When gaseous PH2Me (name: methylphosphine) is calculated with PBE0-D3(BJ)//ωB97X-D3(BJ) (remark: not checked against measurements), the IP_ad is 8.80 eV.